DFT results

1. P at a Ni site of the [1̄11] Σ7 (321) symmetric tilt grain boundary in NiAl with the CsCl structure, solute replacing Ni at the GB plane, 0.92 nm² of boundary per solute atom: DFT-r2SCAN (remark: not checked against measurements; the solute relaxes over 1 Å off that site) segregation energy from a substitutional site in bulk NiAl (negative if bound) -1.19 eV
2. Ti in place of an interfacial Al atom in the NiAl(110)/Ru(0001) coincidence cell, most strongly compressed Al site, area per solute 0.93 nm², surface cells matched 8:15, θ = 30°, ε(Ru) = -0.2% and -2.2%: DFT-r2SCAN (remark: not checked against measurements; an idealized interface, with no sites tried inside the Ru) segregation energy from a substitutional site in bulk NiAl (negative if bound) -0.03 eV
3. Mo on Al sites at the coincidence-matched bcc Ta(110)/NiAl(110) interface, solute at the most open Al position (substitutional), 0.70 nm² per solute, 2:3 matched surface cells, 0° in-plane twist, 0.1% and 0.1% strain on Ta: DFT-r2SCAN (remark: not checked against measurements; an idealized interface, with no sites tried inside the Ta) segregation energy from a substitutional site in bulk NiAl (negative if bound) -0.65 eV
4. Mn substituting for Ni at the coincidence interface of NiAl(110) with Si-terminated 3C-SiC(111), one solute atom per 1.16 nm², matched at 10:14 surface cells, rotated by 10.9°, SiC strained by 1.4% and -0.6%: DFT-PBEsol (remark: not checked against measurements; an idealized interface, with no sites tried inside the SiC) segregation energy from a substitutional site in bulk NiAl (negative if bound) (most stable site) -0.91 eV